{"formula": "trigonal AgLi2IrH6", "sg": "P-3m1", "xc": "DFT (LDA)", "lowest ω_opt(Γ) (< 0 if imaginary) [cm^-1]": -137.0}
{"formula": "tetragonal SmZn2Ge2", "sg": "I4/mmm", "xc": "PET-OMat-S (machine-learned potential)", "remark": "doubtful: it relaxed to a cell whose proportions differ from the given one's by over 8%", "G_VRH [GPa]": 15.48, "polycrystalline Young's modulus (Hill) [GPa]": 43.48, "elastic constant C11 [GPa]": 134.2, "elastic constant C12 [GPa]": 41.18, "elastic constant C13 [GPa]": 57.26, "elastic constant C33 [GPa]": 105.3}